SOGGA gives hexagonal Ru₃Ta (No. 194) a cell volume per atom of 14.2 Å³ per atom.

DD-r2SCANH gives monoclinic KLaO₆Ti₂ (No. 12) a computed largest E_g near the Fermi energy of 6.551 eV and a computed energy separation between the highest filled and lowest empty states of 6.551 eV.